Simulation summary

Q: What does r2SCAN+rVV10 give for the band of the O-H stretch of weakly hydrogen-bonded OH bonded to Si (the lower in wavenumber of 2 such; 4 modes per cell) at the reacting site before the step O-H* + HfCp2Cl2 → O-Hf(C5H5)2Cl* + HCl on α-cristobalite SiO2(101) with 4.9 single silanols per nm² (1.6 nm² cell) (remark: such values missed their lab check in r2SCAN+rVV10)?
A: The intensity-weighted harmonic frequency ΣI_iω_i/ΣI_i is 3696 cm⁻¹ and the harmonic frequency of the deuterated isotopologue (D replacing H) is 2692 cm⁻¹.